DFT results

When a surface Mg atom (bonded to 5 O, and to O of the adsorbate; 1.1 Å below the adsorbate-free surface's top heavy atom; one of 3 alike) beside the adsorbed product of the step OH* + MeSO3H → O3SMe* + H2O on hydroxylated MgO(111) substrate with 13.1 × 10¹⁴ bridging OH groups/cm² (1.09 nm⁻² coverage) is calculated with r2SCAN on r2SCAN+rVV10 geometries (remark: the product may have lower forms), the ground-state q$_{Bader}$(Mg) is 1.67 e, the atoms-in-molecules (AIM) charge on Mg with the core vacancy present and its charge counted is 2.31 e and the full span of initial-state Mg 2p3/2 XPS shifts within the set of like atoms (highest − lowest) is 0.25 eV.
We ran r²SCAN on Mg on Al's site in Al3Sc in Pm-3m and found that its QTAIM atomic charge q(Mg) is 1.47 e, its magnetic moment on the Mg atom is 0.0 μB, its trace of the relaxation volume tensor is 6.0 Å^3, its closest Mg-Al contact is 2.91 angstrom and its closest Mg-Sc contact is 2.94 angstrom.